Calculated properties

1. Ca2Co3Ag (space group R-3m): MACE-MPA-0 (machine-learned potential) enthalpy of formation 0.1 eV per atom
2. Ba2Al2O5 (space group P4/mmm), at 20 gigapascals: TM calculated band gap 0.8 eV
3. BaAu2P4 (space group Fddd), at 2 GPa: HSE06 calculated min. direct gap 1.181 eV
4. Ni4SiGe3 (space group Pm), +1.5% biaxial strain in the (010) plane: PBEsol volume 13 Å^3/atom
5. Sr3Sc2ZrO9 (space group P-3m1): MACE-MPA-0 (machine-learned potential) volume 14 Å^3/atom
6. PdNi2B (space group Cmcm), +1% biaxial strain in the (001) plane: BLYP calculated band gap 0.0 eV
7. PbZnS2O8 (space group P-3): PBEsol θ_D from the mean sound velocity 337.4 K
8. Ga6O (space group R-3m): MACE-MPA-0 (machine-learned potential) volume 21 Å^3/atom